Computed values

Task: estimate the r²SCAN-D4/SMD//B3LYP-D4 with no outer waters result for the aqueous half-reaction [AsO3(OH)]²⁻ + 2 H⁺ + 2 e⁻ ⇌ [AsO2(OH)]²⁻ + H2O (remark: the same calculation in ωB97M-V/SMD missed its lab check; the method's mean absolute error on like measurements is 0.26 V).
Answer: E° vs SHE -0.02 V

Task: estimate the r²SCAN+rVV10 result for rutile-type TiO2 ((101) film strained 50% of the way to the lattice of RuO2, space group P21/c) (remark: not checked against measurements).
Answer: avg. bond distance for Ti 1.950 Å, shortest Ti bond length 1.942 Å, effective coordination number (ECN) of titanium 6, maximum displacement d_max of Ti from its ideal site 0.00 Å and maximum displacement d_max of O from its ideal site 0.03 Å